Calculated properties

| formula | symmetry | system | method | remark | Q$_{vac}$ (equilibrium, from the most stable site) [eV] |
|---|---|---|---|---|---|
| W | Im-3m | dissolved Y | DFT-r2SCAN | this method missed its lab check on differences between solutes | 5.07 |